With N12-SX, we obtain for selenium incorporated on the fluorine sublattice (Se_F) (2-fold site) in a sheet of PtOF2 (1 in 16) (remark: doubtful) an ionization potential of 8.57 eV.
With r2SCAN, we obtain for a neutral Pd-on-In antisite (next to 3 Au and 6 Pd) in PdNiAuIn2 (P3m1) (30-atom cell) a mean outward shift of the defect site's first shell of neighbours of 0.028 Å and a largest shift of a host atom of 0.199 Å.
With PBEsol, we obtain for PdAu5InSb (Amm2) a bulk modulus of 140 GPa.
With HSE06, we obtain for the (0 1 0) face of V2FePt3 (Cmmm) (5.7 Å film) (remark: not the ground state) a calculated band gap of 0.00 eV.
With HSE06, we obtain for a neutral Ba-on-In antisite (4-fold site) in BaAuIn3 (I4mm) (25-atom cell, from the pure elements) (remark: doubtful: it includes the strain energy of another functional's geometry) a formation energy of 0.66 eV.
With PET-OMat-S (machine-learned potential), we obtain for Cu2HgSiS4 (Pmn21) a formation energy of -0.39 eV per atom.
Calculations on Ba2Ir2Al7In (P2/m) with HSE06 yield an energy of mixing from BaIrIn4 and BaIrAl4 in the Pmma structure of 59.00 meV/atom.
With r2SCAN, we obtain for the (1 1 0) face of Rb2NaRhF6 (Fm-3m) (9.0 Å film) a surface energy of 0.53 J/m².
With PBEsol, we obtain for WCo2Pt (I-4m2) a calculated band gap of 0.00 eV.
Calculations on Y8TeSeS8 (P-1) with r2SCAN yield a density of states within about 0.4 eV of the Fermi level of 0.358 states/eV per atom and an energy of mixing from Y4SeS4 and Y4TeS4 in the C2/m structure of 4.264 meV/atom.
With HISS, we obtain for indium incorporated on the niobium sublattice (In_Nb) in palmierite-type Ba3Nb2O8 (1 in 4) a calculated widest gap near the Fermi level of 2.812 eV, a calculated gap between filled and empty levels of 1.083 eV, a net spin moment of the cell of 2 μB and a largest spin moment on one atom of 0.651 μB.
Calculations on a neutral V vacancy (site 3 of 5) in V12Al3Ge (Pmmm) (32-atom cell, from the pure elements) with r2SCAN+SOC yield a formation energy of 2.63 eV.
Calculations on Mg2Cu3Ga (P6_3/mmc) with r2SCAN yield a density of states within about 0.4 eV of the Fermi level of 0.260 states/eV per atom.
With r2SCAN+SOC, we obtain for copper incorporated on the platinum sublattice (Cu_Pt) in Pt2Sn3 (P6_3/mmc) (8.33% Cu) a density of states within about 0.4 eV of the Fermi level of 0.297 states/eV per atom.
Calculations on the (1 0 0) face of IrNiSi (P4/nmm) (12.2 Å film) with PBEsol yield a density of states within about 0.2 eV of the Fermi level of 0.814 states/eV per atom.
With r2SCAN, we obtain for Ba3SrSn2O8 (Amm2) a volume of 16.1 Å³ per atom.